Calculated properties

amorphous SiO₂ after drying, with 1.4 free OH/nm² and exposed, strained Si centers, C atom (in C3H5O2; bonded to 2 H and 2 C) of reacted EtCOOH (split into C3H5O2 (on Si) and H (on O)), coverage 0.69 × 10¹⁴ cm⁻² | r²SCAN ΔSCF on r²SCAN+rVV10 geometries (remark: its lab check passed, but had no case like this; one small patch, and a learned potential made the glass; the surface is metastable, as it has a lower form; other products may be lower) | C 1s BE (vs. E_vac of the adsorbate-free surface, one-point calibration to experiment): 291.46 eV
bare Mo(110) slab, C atom (bonded to 2 H and C, and to 2 Mo of the surface) of intact adsorbed C2H4, coverage 0.89 × 10¹⁴ cm⁻² | r²SCAN ΔSCF on r²SCAN+rVV10 geometries (remark: at best metastable, as a reacted form is lower) | carbon 1s electron binding energy below the Fermi level after calibration against a single experimental peak: 283.95 eV